DFT results

- Tl2EuP4O12 [I-4]: r2SCAN P–O nearest-neighbor distance 1.48 angstrom, Eu–O nearest-neighbor distance 2.55 angstrom, Tl–O nearest-neighbor distance 2.87 angstrom
- Cs3LaHo2Se6 [C2/m]: r2SCAN+rVV10 Ho–Se nearest-neighbor distance 2.88 angstrom, La–Se nearest-neighbor distance 3.00 angstrom, Cs–Se nearest-neighbor distance 3.52 angstrom
- Sc$_2$RuC$_2$ [P4/mbm, tetragonal]: r2SCAN shortest C–C bond length 1.61 angstrom, Ru–C nearest-neighbor distance 2.39 angstrom, Sc–C nearest-neighbor distance 2.40 angstrom
- BiNiSc$_2$O$_6$ [R3, rhombohedral]: r2SCAN+U Sc–O nearest-neighbor distance 2.06 angstrom, Ni–O nearest-neighbor distance 2.11 angstrom, Bi–O nearest-neighbor distance 2.20 angstrom
- K2CdMnCl6 [Fm-3m]: r2SCAN+U+rVV10 Mn–Cl nearest-neighbor distance 2.50 angstrom, Cd–Cl nearest-neighbor distance 2.58 angstrom, K–Cl nearest-neighbor distance 3.59 angstrom
- La$_3$Ag$_2$Zn$_7$ [R$\bar{3}$m, rhombohedral]: r2SCAN Ag–Zn nearest-neighbor distance 2.71 angstrom, shortest Zn–Zn bond length 2.78 angstrom, La–Ag nearest-neighbor distance 3.21 angstrom, La–Zn nearest-neighbor distance 3.26 angstrom
- BiScMoO$_6$ [P$\bar{3}$1c, trigonal]: r2SCAN Mo–O nearest-neighbor distance 1.92 angstrom, Sc–O nearest-neighbor distance 2.09 angstrom, Bi–O nearest-neighbor distance 2.37 angstrom
- La$_2$CuGa [Pmmn, orthorhombic]: r2SCAN Cu–Ga nearest-neighbor distance 2.86 angstrom, La–Cu nearest-neighbor distance 3.01 angstrom
- C24H24N2O2 [P-1]: r2SCAN+rVV10 C–H nearest-neighbor distance 1.09 angstrom, C–N nearest-neighbor distance 1.16 angstrom, C–O nearest-neighbor distance 1.21 angstrom, shortest C–C bond length 1.36 angstrom
- SrZn [Pm$\bar{3}$m, cubic]: r2SCAN Sr–Zn nearest-neighbor distance 3.36 angstrom
- CeTe3 [Cmcm]: r2SCAN+rVV10 shortest Te–Te bond length 3.11 angstrom, Ce–Te nearest-neighbor distance 3.24 angstrom
- LaAsS3 [Pna21]: r2SCAN As–S nearest-neighbor distance 2.27 angstrom, La–S nearest-neighbor distance 2.86 angstrom
- Sc$_2$CoIn$_8$ [P4/mmm, tetragonal]: r2SCAN Co–In nearest-neighbor distance 2.67 angstrom, shortest In–In bond length 2.90 angstrom, Sc–In nearest-neighbor distance 3.14 angstrom
- TlIn2WF8 [C2/m]: r2SCAN+U W–F nearest-neighbor distance 1.95 angstrom, In–F nearest-neighbor distance 2.21 angstrom, Tl–F nearest-neighbor distance 2.70 angstrom
- HgFe$_2$Cl$_8$ [C2/m, monoclinic]: r2SCAN+U+rVV10 Fe–Cl nearest-neighbor distance 2.15 angstrom, Hg–Cl nearest-neighbor distance 2.68 angstrom
- YTaO2(TeO3)2 [Cmce]: r2SCAN Ta–O nearest-neighbor distance 1.85 angstrom, Te–O nearest-neighbor distance 1.86 angstrom, Y–O nearest-neighbor distance 2.32 angstrom
- NpSCl [Pmmn, orthorhombic]: r2SCAN+rVV10 Np–S nearest-neighbor distance 2.78 angstrom, Np–Cl nearest-neighbor distance 3.00 angstrom
- W$_2$Ni$_8$Pt [C2/m, monoclinic]: r2SCAN W–Ni nearest-neighbor distance 2.46 angstrom, shortest Ni–Ni bond length 2.50 angstrom, Ni–Pt nearest-neighbor distance 2.55 angstrom
- Ca$_4$Ni$_2$RuC$_5$ [C2/m, monoclinic]: r2SCAN shortest C–C bond length 1.29 angstrom, Ni–C nearest-neighbor distance 1.79 angstrom, Ru–C nearest-neighbor distance 1.95 angstrom, Ca–C nearest-neighbor distance 2.52 angstrom
- Ag$_3$O [P2$_1$/m, monoclinic]: r2SCAN Ag–O nearest-neighbor distance 2.33 angstrom
- Cr$_2$Ga [I4/mmm, tetragonal]: r2SCAN shortest Cr–Cr bond length 2.55 angstrom, Cr–Ga nearest-neighbor distance 2.63 angstrom
- Ca$_2$RhPtGe$_4$ [Amm2, orthorhombic]: r2SCAN Rh–Ge nearest-neighbor distance 2.54 angstrom, Pt–Ge nearest-neighbor distance 2.58 angstrom, Ca–Pt nearest-neighbor distance 2.96 angstrom, Ca–Rh nearest-neighbor distance 2.96 angstrom
- La$_2$Ni$_4$In$_5$ [Fmmm, orthorhombic]: r2SCAN Ni–In nearest-neighbor distance 2.45 angstrom, La–Ni nearest-neighbor distance 3.10 angstrom
- Ba$_2$SmInTe$_5$ [Cmc2$_1$, orthorhombic]: r2SCAN+rVV10 In–Te nearest-neighbor distance 2.74 angstrom, Sm–Te nearest-neighbor distance 3.03 angstrom, Ba–Te nearest-neighbor distance 3.47 angstrom
- LaCu$_6$Si$_2$ [P4/mmm, tetragonal]: r2SCAN Cu–Si nearest-neighbor distance 2.39 angstrom, shortest Cu–Cu bond length 2.49 angstrom, La–Si nearest-neighbor distance 3.18 angstrom
- MnMoSe$_4$ [P$\bar{6}$m2, hexagonal]: r2SCAN+rVV10 Mn–Se nearest-neighbor distance 2.46 angstrom, Mo–Se nearest-neighbor distance 2.54 angstrom
- CaGeS$_2$ [P2$_1$/m, monoclinic]: r2SCAN+rVV10 Ge–S nearest-neighbor distance 2.49 angstrom, Ca–S nearest-neighbor distance 2.80 angstrom
- Pa$_4$OsRh$_3$ [Pmm2, orthorhombic]: r2SCAN Pa–Os nearest-neighbor distance 2.78 angstrom, Pa–Rh nearest-neighbor distance 2.78 angstrom
- Pd$_3$IrTe$_8$ [C2/m, monoclinic]: r2SCAN+rVV10 Ir–Te nearest-neighbor distance 2.65 angstrom, Pd–Te nearest-neighbor distance 2.69 angstrom
- La3Mg2Pt3In [Amm2]: r2SCAN Mg–Pt nearest-neighbor distance 2.73 angstrom, Pt–In nearest-neighbor distance 2.83 angstrom, La–Pt nearest-neighbor distance 3.11 angstrom
- YbAlAsO [Pmc2$_1$, orthorhombic]: r2SCAN Al–O nearest-neighbor distance 1.82 angstrom, Yb–O nearest-neighbor distance 2.37 angstrom, Al–As nearest-neighbor distance 2.44 angstrom
- C14H20BClFeOSn [P-1]: r2SCAN+rVV10 H–C nearest-neighbor distance 1.08 angstrom, B–O nearest-neighbor distance 1.39 angstrom, shortest C–C bond length 1.42 angstrom, Fe–C nearest-neighbor distance 2.03 angstrom, Sn–C nearest-neighbor distance 2.12 angstrom, Sn–Cl nearest-neighbor distance 2.47 angstrom